DFT results

Formula  Space group  Theory  Average electron effective mass [m0]
Cd2Zn2S3Se  R3m  HISS  0.18